Computed values

- KBiTe₂(101̄0) slab in R3̄m, 6.5-Å-thick slab: r2SCAN (remark: doubtful: the k-mesh, or the interpolation on it, may be too coarse) E_vac − EF 3.48 eV
- NbPd₁₄Zn in P4/mmm, neutral palladium monovacancy (site 4 of 5), supercell of 32 atoms: vdW-DF3-opt2 density of states within about 0.4 eV of the Fermi energy 0.987 states/eV per atom
- Ru₃Ir(100) slab in Pmmn, 8.5-Å-thick slab: LDA E_vac − EF 5.54 eV
- BaTlAs in P3m1, (11-20) surface, 9.2 Å film: r2SCAN theoretical E_gap 0.92 eV